DFT results

Within optB88-vdW//r2SCAN+rVV10, the reaction N-H* + HfCl4 → N-HfCl3* + HCl at a full inhibitor layer of butylamine (bound by BuNH2 → C4H11N*; 1.7 per nm²), less one molecule per cell, on NH2/NH-terminated amorphous Si3N4 (4.3 NH2/nm², 4.3 NH/nm²) (1.16 nm² periodic slab model) (remark: not checked against measurements; its edge-sharing tetrahedra may be unusually reactive; one patch of a glass that a learned potential made; the slab has a lower form) is found to have a ΔE, separated reactants → separated products of -0.92 eV.
Within r2SCAN+rVV10, the reaction Ru(EtCp)2 → Ru(EtCp)* + EtCp* (Ru(EtCp)2 = bis(ethylcyclopentadienyl)ruthenium) at a full inhibitor layer of 1-octanethiol (bound by OctSH → C8H17S* + ½ H2; 6.1 per nm²) on bare Cu(111) (1.48 nm² cell) (remark: not checked against measurements; from a constrained structure, not a true saddle; the inhibitors move aside, over an unknown barrier) is found to have an ETS − E(separated reactants) of 12.23 eV, a transition-state energy relative to the adsorbed state of 12.68 eV and a change in transition-state energy due to the inhibitor (inhibited − uninhibited, most favorable site on each) of 12.37 eV.